Simulation summary

With r²SCAN+rVV10, we obtain for the band of the rock of CH2 bonded to C and N (mixed with the rock of CH3 bonded to C; 2 modes per cell) at the reacting site after the step O-H* + SiMe3(NEt2) → O-SiMe2(NEt2)* + CH4 on α-cristobalite SiO2(101) with 4.9 single silanols per nm² (1.6 nm² cell) (remark: such values missed their lab check in r2SCAN+rVV10; the product may have lower forms) an intensity-weighted mean harmonic frequency of 804 cm^-1 and a harmonic vibrational frequency upon H-to-D isotopic substitution of 598 cm^-1.